Formula & Space group & System & Functional & Remark & Result \\
\hline
ZrTiSi4 & P-1 & (010) surface, 15.1 Å film & DFT (PBEsol) & - & DOS near EF (about ±0.2 eV) 0.379 states/eV per atom \\
orthorhombic Zr₂MoGe₆ & C222 & (0 0 1)-oriented surface, 6.9 Å thick layer & HSE06 hybrid DFT & doubtful & DOS near EF (about ±0.2 eV) 0.458 states/eV per atom \\
MoPd₅ & - & (10-10)-cut slab, film thickness ca. 8 Å, Miller–Bravais indices {11-20} in the hexagonal parent, Ag substitution at the outermost Pd positions & WC & - & DOS near EF (about ±0.2 eV) 0.905 states/eV per atom \\
tetragonal Fe₅Co₄Pd & P4/m & (1 0 1)-oriented surface, 10.4 Å thick layer & r2SCAN+rVV10 & - & DOS near EF (about ±0.2 eV) 0.477 states/eV per atom; largest on-site spin moment 3.250 μB \\